LAK + Boltzmann transport gives the MnP-type RhSi(010) surface with a 0.5 ML homoepitaxial adlayer of randomly occupied lattice sites (mean of 2 samples, 142 Å² surface cell) (remark: the same calculation in r2SCAN missed its lab check on pure metals) a 1 - p (0 for a specular surface) of 0.797, an excess resistivity × film thickness per surface, thick-film limit, mean over current directions of 161.53 μΩ cm nm, a (ρ − ρ_bulk)·d per surface of a thick film, current parallel to [100] of 281.12 μΩ cm nm and a (ρ − ρ_bulk)·d per surface of a thick film, current parallel to [001] of 42.38 μΩ cm nm.
r2SCAN + transition-state theory with r2SCAN vibrations predicts that Si on Y's site paired with one Y vacancy in YSi in Cmcm (remark: this method missed its lab check on diffusion in compounds; a lower path may exist) has a log10 Dd ∥ c (defect diffusivity in cm²/s, T = 300 °C) of -16.2.